Computed values

compound & symmetry & case & method & mean distance to the nearest neighbour [Å] & distance between the film's outermost nuclei [Å] & shortest distance between two atoms [Å] \\
\hline
Ti3AlN4 & P3m1 & (11-20) surface, 4.8 Å film & PBEsol & 1.881 & 3.369 & 1.809 \\
Cu2Sb-type AlGeMn & - & (1 0 0) surface, 7.7 Å film & PBEsol & 2.478 & 6.095 & 2.440 \\